Ba₃WO₆ in R-3 by HSE03 => calculated minimum direct energy gap 4.078 eV